First-principles data

| formula | case | method | remark | result |
|---|---|---|---|---|
| clean Ni(111) | ordered monolayer of the phosphonic acid C18H39O3P (R-PO(OH)2 → RPO3* + H2, R = octadecyl) | r²SCAN+rVV10 on rev-vdW-DF2 geometries | this kind of calculation missed its lab check | grafting density giving the lowest per-molecule energy (of 3.21, 3.85 and 4.81) 4.81 molecules/nm² |
| clean Rh(111) | ordered monolayer of the phosphonic acid C6H7O3P (R-PO(OH)2 → RPO3H* + ½ H2, R = phenyl) | optB88-vdW on rev-vdW-DF2 geometries | this kind of calculation missed its lab check | grafting density giving the lowest per-molecule energy (of 3.22, 4.02 and 4.6) 4.02 molecules/nm² |
| bare rutile TiO2(110) | ordered monolayer of the thiol C11H24OS (R-SH → RS* + H*, R = 11-hydroxyundecyl, H* on a surface anion) | BEEF-vdW on rev-vdW-DF2 geometries | this kind of calculation missed its lab check; sensitive to the slab's thickness; at one density or more, not every molecule is bonded to the surface; at one density or more, protons moved, so the layer isn't quite the equation's product | grafting density giving the lowest per-molecule energy (of 2.61, 3.49 and 5.23) 2.61 molecules/nm² |
| bare tetragonal SrTiO3(001), TiO2-ended | ordered monolayer of the alcohol C10H5F17O (R-OH → RO* + H*, R = 1H,1H,2H,2H-perfluorodecyl, H* on a surface anion) | rev-vdW-DF2 | this kind of calculation missed its lab check | grafting density giving the lowest per-molecule energy (of 1.65, 2.2 and 3.3) 1.65 molecules/nm² |